The reaction [C5H7O2]* + Mo(CO)6 → [C5H7O2]Mo(CO)5* + CO at a full inhibitor layer of acetylacetone (enol) (bound by Hacac + OH* → C5H7O2* + H2O; 3.6 per nm²), less one molecule per cell, on amorphous Al$_2$O$_3$ with 7.2 OH/nm² (surface cell area 1.11 nm², p = 10 Pa) was studied in transition-state theory on ωB97M-V//r2SCAN+rVV10 (remark: not checked against measurements; one patch of a glass that a learned potential made; the slab has a lower form; with estimated vibrations), where its Arrhenius activation energy of the reaction from the adsorbed state at 250 °C equals 1.27 eV, its log10 of the forward rate constant from the adsorbed state (s⁻¹) at 250 °C equals 1.0, its log10 of the rate constant of the reverse reaction in s⁻¹ at 250 °C equals 7.9 and its log10 of the reactive sticking coefficient at 250 °C equals -11.3.

Within transition-state theory on rev-vdW-DF2//r2SCAN+rVV10, the reaction Ru(EtCp)(dmpd) → Ru(EtCp)* + dmpd* (Ru(EtCp)(dmpd) = (2,4-dimethylpentadienyl)(ethylcyclopentadienyl)ruthenium) at a full inhibitor layer of acetic acid (bound by AcOH → C2H3O2* + ½ H2; 5.6 per nm²), less one molecule per cell, on bare TiN(100) slab (surface cell area 1.78 nm², p = 10 Pa) (remark: not checked against measurements; from a constrained structure, not a true saddle; with estimated vibrations) is found to have an Arrhenius activation energy of the reaction from the adsorbed state at 250 °C of 3.33 eV, a log10 of the forward rate constant from the adsorbed state (s⁻¹) at 250 °C of -18.5 and a log10 of the reactive sticking coefficient at 250 °C of -28.8.

The reaction N-H* + MoCl5 → N-MoCl4* + HCl at a full inhibitor layer of HCOOH (bound by HCOOH + NH2* → CHO2* + NH3; 4.3 per nm²) on NH$_2$/NH-terminated amorphous Si$_3$N$_4$ (4.3 NH$_2$/nm², 4.3 NH/nm²) (surface cell area 1.16 nm², p = 10 Pa) was studied in transition-state theory on optB88-vdW//r2SCAN+rVV10 (remark: not checked against measurements; its edge-sharing tetrahedra may be unusually reactive; one patch of a glass that a learned potential made; the slab has a lower form; with estimated vibrations), where its Arrhenius activation energy of the reaction from the adsorbed state at 400 °C equals 1.18 eV, its log10 of the forward rate constant from the adsorbed state (s⁻¹) at 400 °C equals 4.4, its log10 of the rate constant of the reverse reaction in s⁻¹ at 400 °C equals 5.5 and its log10 of the reactive sticking coefficient at 400 °C equals -4.7.

The reaction Ru(tmm)(CO)3 → Ru(tmm)(CO)2* + CO (Ru(tmm)(CO)3 = tricarbonyl(trimethylenemethane)ruthenium) at a full inhibitor layer of acetic acid (bound by AcOH + OH* → C2H3O2* + H2O; 0.7 per nm²) on methyl-terminated amorphous SiO$_2$ with residual OH (2.8 Si-CH$_3$ and 1.4 OH per nm²), a model of SiOCH (surface cell area 1.45 nm², p = 10 Pa) was studied in transition-state theory on r2SCAN+rVV10 (remark: not checked against measurements; an unconfirmed saddle; one patch of a glass that a learned potential made; the slab may have a lower form; with estimated vibrations), where its Arrhenius activation energy of the reaction from the adsorbed state at 250 °C equals 1.72 eV, its log10 A (s⁻¹), reaction from the adsorbed state, 250 °C equals 13.1, its log10 of the forward rate constant from the adsorbed state (s⁻¹) at 250 °C equals -3.4, its log10 of the rate constant of the reverse reaction in s⁻¹ at 250 °C equals 10.0 and its log10 of the reactive sticking coefficient at 250 °C equals -17.1.

Within transition-state theory on optB88-vdW//r2SCAN+rVV10, the reaction Et2S → C4H9S* + H* (by C-H scission; Et2S = diethyl sulfide) on bare W(110) (1.13 nm² cell, gas at 10 Pa) (remark: r2SCAN+rVV10 missed its lab check on sticking probabilities) is found to have an Arrhenius activation energy of the reaction from the adsorbed state at 250 °C of 0.59 eV, a log10 of the forward rate constant from the adsorbed state (s⁻¹) at 250 °C of 6.4, a log10 of the rate constant of the reverse reaction in s⁻¹ at 250 °C of 1.9 and a log10 of the reactive sticking coefficient at 250 °C of 0.0.

Within transition-state theory on r2SCAN+rVV10, the reaction O-H* + SiMe3(NEt2) → O-SiMe3* + HNEt2 (SiMe3(NEt2) = (diethylamino)trimethylsilane) on amorphous HfO$_2$ with 6.7 OH/nm² (surface cell area 1.19 nm², p = 10 Pa) (remark: this method missed its lab check on sticking probabilities; one patch of a glass that a learned potential made; the saddle covers only part of the step) is found to have an Arrhenius activation energy of the reaction from the adsorbed state at 250 °C of 0.87 eV, a log10 A (s⁻¹), reaction from the adsorbed state, 250 °C of 11.0, a log10 of the forward rate constant from the adsorbed state (s⁻¹) at 250 °C of 2.6, a log10 of the rate constant of the reverse reaction in s⁻¹ at 250 °C of -0.9 and a log10 of the reactive sticking coefficient at 250 °C of -6.9.

The reaction Ti(NMe2)4 → C8H23N4Ti* + H* (by C-H scission; Ti(NMe2)4 = tetrakis(dimethylamido)titanium) at a full inhibitor layer of aniline (bound by aniline → C6H6N* + ½ H2; 1.9 per nm²) on bare Ru(0001) (1.57 nm² cell, gas at 10 Pa) was studied in transition-state theory on r2SCAN+rVV10 (remark: not checked against measurements; with estimated vibrations), where its Arrhenius activation energy of the reaction from the adsorbed state at 250 °C equals 0.45 eV, its log10 A (s⁻¹), reaction from the adsorbed state, 250 °C equals 8.1, its log10 of the forward rate constant from the adsorbed state (s⁻¹) at 250 °C equals 3.7, its log10 of the rate constant of the reverse reaction in s⁻¹ at 250 °C equals 5.1 and its log10 of the reactive sticking coefficient at 250 °C equals -6.7.

The reaction O-H* + MoO2Cl2 → O-MoO2Cl* + HCl at a full inhibitor layer of butylphosphonic acid (bound by BuPO3H2 + OH* → PC4H10O3* + H2O; 4.7 per nm²), less one molecule per cell, on amorphous Ta2O5 with 4.7 OH per nm² (1.27 nm² cell, gas at 10 Pa) was studied in transition-state theory on ωB97M-V//r2SCAN+rVV10 (remark: not checked against measurements; one patch of a glass that a learned potential made; the reference layer relaxed to a lower form; the slab has a lower form; with estimated vibrations), where its Arrhenius activation energy of the reaction from the adsorbed state at 400 °C equals 2.06 eV, its log10 of the forward rate constant from the adsorbed state (s⁻¹) at 400 °C equals -2.2, its log10 of the rate constant of the reverse reaction in s⁻¹ at 400 °C equals 6.5 and its log10 of the reactive sticking coefficient at 400 °C equals -10.5.

The reaction Ru(tmm)(CO)3 → C7H5O3Ru* + H* (by C-H scission; Ru(tmm)(CO)3 = tricarbonyl(trimethylenemethane)ruthenium) at a full inhibitor layer of acetic acid (bound by AcOH → C2H3O* + O* + ½ H2; 3.9 per nm²), less one molecule per cell, on bare Mo(110) (1.54 nm² cell, gas at 10 Pa) was studied in transition-state theory on r2SCAN+rVV10 (remark: not checked against measurements; with estimated vibrations), where its Arrhenius activation energy of the reaction from the adsorbed state at 250 °C equals 0.96 eV, its log10 A (s⁻¹), reaction from the adsorbed state, 250 °C equals 13.1, its log10 of the forward rate constant from the adsorbed state (s⁻¹) at 250 °C equals 3.8 and its log10 of the reactive sticking coefficient at 250 °C equals -7.7.

Within transition-state theory on HSE06-D3(BJ)//r2SCAN+rVV10, the reaction C6H6N* + H2 → aniline + H* at a full inhibitor layer of aniline (bound by aniline + OH* → C6H6N* + H2O; 2.7 per nm²) on amorphous TiO$_2$ with 4.1 OH/nm² (surface cell area 1.46 nm², p = 10 Pa) (remark: r2SCAN+rVV10 missed its lab check on layers' densities and losses; one patch of a glass that a learned potential made) is found to have an Arrhenius activation energy of the reaction from the adsorbed state at 250 °C of 1.12 eV, a log10 of the forward rate constant from the adsorbed state (s⁻¹) at 250 °C of -0.3, a log10 of the rate constant of the reverse reaction in s⁻¹ at 250 °C of 6.7, an Arrhenius desorption energy E$_{des}$ of the gaseous product, T = 250 °C of 1.16 eV, a base-10 logarithm of the product desorption rate constant in s⁻¹ at 250 °C of 6.8 and a log10 of the reactive sticking coefficient at 250 °C of -13.1.

Within transition-state theory on ωB97M-V//r2SCAN+rVV10, the reaction Mo(cht)(CO)3 → Mo(cht)(CO)2* + CO (Mo(cht)(CO)3 = tricarbonyl(cycloheptatriene)molybdenum) on Si(100)-2×1:H, with a single H on every dimer atom (surface cell area 1.18 nm², p = 10 Pa) (remark: r2SCAN+rVV10 missed its lab check on sticking probabilities; with estimated vibrations) is found to have an Arrhenius activation energy of the reaction from the adsorbed state at 250 °C of 1.61 eV, a log10 of the forward rate constant from the adsorbed state (s⁻¹) at 250 °C of -2.5, a log10 of the rate constant of the reverse reaction in s⁻¹ at 250 °C of 3.5 and a log10 of the reactive sticking coefficient at 250 °C of -14.9.

The reaction O-H* + Ru(EtCp)2 → O-Ru(EtCp)* + EtCpH (Ru(EtCp)2 = bis(ethylcyclopentadienyl)ruthenium) at a full inhibitor layer of bis(dimethylamino)dimethylsilane (bound by SiMe2(NMe2)2 + H* → SiC4H12N* + C2H7N; 2.3 per nm²), less one molecule per cell, on hydroxylated monoclinic ZrO$_2$ (-111) surface with a bridging OH density of 4.5 nm⁻² (surface cell area 1.33 nm², p = 10 Pa) was studied in transition-state theory on r2SCAN+rVV10 (remark: not checked against measurements; with estimated vibrations), where its Arrhenius activation energy of the reaction from the adsorbed state at 250 °C equals 2.65 eV, its log10 A (s⁻¹), reaction from the adsorbed state, 250 °C equals 12.5, its log10 of the forward rate constant from the adsorbed state (s⁻¹) at 250 °C equals -13.0, its log10 of the rate constant of the reverse reaction in s⁻¹ at 250 °C equals 5.4 and its log10 of the reactive sticking coefficient at 250 °C equals -21.0.

Within transition-state theory on rev-vdW-DF2//r2SCAN+rVV10, the reaction HfCl4 → HfCl3* + Cl* at a full inhibitor layer of aniline (bound by aniline → C6H6N* + ½ H2; 3.9 per nm²), less one molecule per cell, on bare Cu(100) (1.01 nm² cell, gas at 10 Pa) (remark: not checked against measurements; with estimated vibrations) is found to have an Arrhenius activation energy of the reaction from the adsorbed state at 250 °C of 0.64 eV, a log10 of the forward rate constant from the adsorbed state (s⁻¹) at 250 °C of 7.0, a log10 of the rate constant of the reverse reaction in s⁻¹ at 250 °C of 11.6 and a log₁₀ of the forward reaction rate per surface site (s⁻¹) at 250 °C, back reaction ignored of 4.1.

Within transition-state theory on r2SCAN+rVV10, the reaction [C4H12NSi]H* + Hf(NMe2)4 → [C4H12NSi]Hf(NMe2)3* + HNMe2 (Hf(NMe2)4 = tetrakis(dimethylamido)hafnium) at a full inhibitor layer of bis(dimethylamino)dimethylsilane (bound by SiMe2(NMe2)2 + 2 H* → SiC4H13N* + C2H7N; 2.0 per nm²) on amorphous WO$_3$ with 4.1 OH/nm² (model of the native oxide on W) (surface cell area 1.46 nm², p = 10 Pa) (remark: not checked against measurements; a structure isn't fully relaxed; from a constrained structure, not a true saddle; one patch of a glass that a learned potential made; the reference layer relaxed to a lower form; with estimated vibrations) is found to have an Arrhenius activation energy of the reaction from the adsorbed state at 250 °C of 1.38 eV, a log10 A (s⁻¹), reaction from the adsorbed state, 250 °C of 9.6 and a log10 of the forward rate constant from the adsorbed state (s⁻¹) at 250 °C of -3.8.

The reaction HfCl4 → HfCl3* + Cl* at a full inhibitor layer of butanethiol (bound by BuSH → C4H9S* + H*; 2.5 per nm²) on bare TiC(100) slab (surface cell area 1.21 nm², p = 10 Pa) was studied in transition-state theory on r2SCAN+rVV10 (remark: not checked against measurements; an unconfirmed saddle; with estimated vibrations), where its Arrhenius activation energy of the reaction from the adsorbed state at 250 °C equals 1.04 eV, its log10 A (s⁻¹), reaction from the adsorbed state, 250 °C equals 13.1, its log10 of the forward rate constant from the adsorbed state (s⁻¹) at 250 °C equals 3.1, its log10 of the rate constant of the reverse reaction in s⁻¹ at 250 °C equals 9.8 and its log₁₀ of the forward reaction rate per surface site (s⁻¹) at 250 °C, back reaction ignored equals 3.0.

Within transition-state theory on optB88-vdW//r2SCAN+rVV10, the reaction N-H* + MoCl5 → N-MoCl4* + HCl at a full inhibitor layer of (dimethylamino)trimethylsilane (bound by SiMe3(NMe2) + H* → SiC3H9* + C2H7N; 2.5 per nm²) on amorphous Si2N2O with 1.7 NH2, 3.4 OH and 3.4 NH per nm² (1.18 nm² cell, gas at 10 Pa) (remark: not checked against measurements; its edge-sharing tetrahedra may be unusually reactive; one patch of a glass that a learned potential made; the slab has a lower form; with estimated vibrations) is found to have an Arrhenius activation energy of the reaction from the adsorbed state at 400 °C of 0.64 eV, a log10 of the forward rate constant from the adsorbed state (s⁻¹) at 400 °C of 4.8 and a log10 of the reactive sticking coefficient at 400 °C of -7.2.

The reaction Ru(tmm)(CO)3 → C7H5O3Ru* + H* (by C-H scission, and then H2O leaves to the gas, taking the surface's OH with it; Ru(tmm)(CO)3 = tricarbonyl(trimethylenemethane)ruthenium) on OH-covered wurtzite CoO(0001) (5.7 bridging OH/nm²) as a model for the native oxide on Co (surface cell area 1.40 nm², p = 10 Pa) was studied in transition-state theory on rev-vdW-DF2//r2SCAN+rVV10 (remark: this method missed its lab check on sticking probabilities; a lower path may exist; this method nearly closes the oxide's gap; with estimated vibrations), where its Arrhenius activation energy of the reaction from the adsorbed state at 250 °C equals 0.69 eV, its log10 of the forward rate constant from the adsorbed state (s⁻¹) at 250 °C equals 5.8, its log10 of the rate constant of the reverse reaction in s⁻¹ at 250 °C equals 8.5 and its log10 of the reactive sticking coefficient at 250 °C equals -9.9.